With r²SCAN, we obtain for FeGa2Rh (P4/mmm, #123) a mean Bader basin volume (Fe) of 12.5 Å³, a mean Bader basin volume (Rh) of 16.1 Å³ and a mean Bader basin volume (Ga) of 12.1 Å³. Calculations on BiCl6TlZn (P-31c, #163) with r2SCAN+rVV10 yield a mean Bader basin volume (Tl) of 32.6 Å³, a mean Bader basin volume (Bi) of 20.6 Å³, a mean Bader basin volume (Zn) of 10.4 Å³ and a mean Bader basin volume (Cl) of 32.4 Å³. Calculations on Am2CCl2N2 (C2/m, #12) with r²SCAN yield a mean Bader basin volume (Am) of 22.8 Å³, a mean Bader basin volume (C) of 6.4 Å³, a mean Bader basin volume (N) of 16.0 Å³ and a mean Bader basin volume (Cl) of 29.4 Å³. Calculations on Ca2K3O6Pd (C2/m, #12) with r²SCAN yield a mean Bader basin volume (K) of 17.7 Å³, a mean Bader basin volume (Ca) of 11.7 Å³, a mean Bader basin volume (Pd) of 11.3 Å³ and a mean Bader basin volume (O) of 14.7 Å³. Calculations on Al2Co4La3 (C2/m, #12) with r²SCAN yield a mean Bader basin volume (La) of 24.3 Å³, a mean Bader basin volume (Co) of 20.5 Å³ and a mean Bader basin volume (Al) of 14.9 Å³. Calculations on C4H22Cl3NdO10 (P-1, #2) with r2SCAN+rVV10 yield a mean Bader basin volume (Nd) of 15.8 Å³, a mean Bader basin volume (H) of 3.1 Å³, a mean Bader basin volume (C) of 6.7 Å³, a mean Bader basin volume (O) of 16.0 Å³ and a mean Bader basin volume (Cl) of 32.1 Å³. Calculations on BiCLa4Te (Cmcm, #63) with r2SCAN+rVV10 yield a mean Bader basin volume (La) of 25.8 Å³, a mean Bader basin volume (C) of 16.8 Å³, a mean Bader basin volume (Bi) of 48.2 Å³ and a mean Bader basin volume (Te) of 44.9 Å³. With r2SCAN+rVV10, we obtain for C12H8CoN2O6 (C2/c, #15) a mean Bader basin volume (N) of 9.1 Å³, a mean Bader basin volume (H) of 5.6 Å³, a mean Bader basin volume (Co) of 9.2 Å³, a mean Bader basin volume (C) of 9.4 Å³ and a mean Bader basin volume (O) of 15.3 Å³. Calculations on Hf3Mn2Zr (P4/mmm, #123) with r²SCAN yield a mean Bader basin volume (Hf) of 20.0 Å³, a mean Bader basin volume (Zr) of 20.2 Å³ and a mean Bader basin volume (Mn) of 18.9 Å³. Calculations on GeP (R3m) with r2SCAN+rVV10 yield a mean Bader basin volume (Ge) of 18.0 Å³ and a mean Bader basin volume (P) of 25.9 Å³. With r²SCAN, we obtain for Al5BiCa5 (P-6m2, #187) a mean Bader basin volume (Ca) of 16.3 Å³, a mean Bader basin volume (Al) of 28.0 Å³ and a mean Bader basin volume (Bi) of 60.4 Å³. With r2SCAN+U, we obtain for Li2NpO4 (Pnma, #62) a mean Bader basin volume (Li) of 3.1 Å³, a mean Bader basin volume (Np) of 14.1 Å³ and a mean Bader basin volume (O) of 14.9 Å³. With r2SCAN+rVV10, we obtain for C7H6O4S3 (P2_1/c, #14) a mean Bader basin volume (C) of 8.4 Å³, a mean Bader basin volume (H) of 6.0 Å³, a mean Bader basin volume (O) of 15.5 Å³ and a mean Bader basin volume (S) of 25.0 Å³. With r2SCAN+rVV10, we obtain for FrP5 (Pmc2_1, #26) a mean Bader basin volume (Fr) of 42.9 Å³ and a mean Bader basin volume (P) of 24.3 Å³. Calculations on C20H18S2 (Cmc2_1, #36) with r2SCAN+rVV10 yield a mean Bader basin volume (C) of 11.0 Å³, a mean Bader basin volume (H) of 6.4 Å³ and a mean Bader basin volume (S) of 25.3 Å³. Calculations on N3ScW (P2_1/m, #11) with r²SCAN yield a mean Bader basin volume (Sc) of 9.5 Å³, a mean Bader basin volume (W) of 11.4 Å³ and a mean Bader basin volume (N) of 15.6 Å³. With r2SCAN+U, we obtain for KGaUBr6 (P-31c) a mean Bader basin volume (K) of 23.5 Å³, a mean Bader basin volume (Ga) of 24.4 Å³, a mean Bader basin volume (U) of 20.4 Å³ and a mean Bader basin volume (Br) of 43.9 Å³. With r²SCAN, we obtain for AsLa2P3Rh4 (P-4m2, #115) a mean Bader basin volume (La) of 19.8 Å³, a mean Bader basin volume (Rh) of 17.2 Å³, a mean Bader basin volume (As) of 15.9 Å³ and a mean Bader basin volume (P) of 16.5 Å³. Calculations on K2PdSe4V (Fddd, #70) with r2SCAN+rVV10 yield a mean Bader basin volume (K) of 21.9 Å³, a mean Bader basin volume (Pd) of 21.9 Å³, a mean Bader basin volume (V) of 10.8 Å³ and a mean Bader basin volume (Se) of 34.3 Å³. With r2SCAN+U, we obtain for MnTi(PO4)2 (R3) a mean Bader basin volume (Mn) of 10.9 Å³, a mean Bader basin volume (Ti) of 6.8 Å³, a mean Bader basin volume (P) of 2.8 Å³ and a mean Bader basin volume (O) of 15.5 Å³. With r²SCAN, we obtain for Al8Sc3Zr (P3m1, #156) a mean Bader basin volume (Sc) of 12.6 Å³, a mean Bader basin volume (Zr) of 18.2 Å³ and a mean Bader basin volume (Al) of 19.8 Å³. With r²SCAN, we obtain for Pd5Pt2Au (C2/m) a mean Bader basin volume (Pd) of 14.6 Å³, a mean Bader basin volume (Pt) of 17.1 Å³ and a mean Bader basin volume (Au) of 16.7 Å³. With r²SCAN, we obtain for BaCa2Si6 (Immm) a mean Bader basin volume (Ba) of 30.3 Å³, a mean Bader basin volume (Ca) of 13.4 Å³ and a mean Bader basin volume (Si) of 25.6 Å³. With r²SCAN, we obtain for Cu2NiS8Sn3 (R-3m, #166) a mean Bader basin volume (Cu) of 14.5 Å³, a mean Bader basin volume (Ni) of 10.7 Å³, a mean Bader basin volume (Sn) of 14.5 Å³ and a mean Bader basin volume (S) of 23.9 Å³.